DFT results

Sn2Ge2S4Se3Te [P3m1], 2 + 2 superlattice by PBE+D3(BJ) -> average volume per atom 23 Å^3/atom
In2GaAlAs4 [Pmm2] by SevenNet-0 (machine-learned potential) -> average volume per atom 27 Å^3/atom